At the HSE06 level, trigonal InGa3P4 [P3m1] (cell parameters taken from InGa3As4) shows a calculated smallest direct gap of 1.237 eV.
According to PBEsol, trigonal Co3AlGa2 [P-3m1] has a bulk modulus of 200 GPa.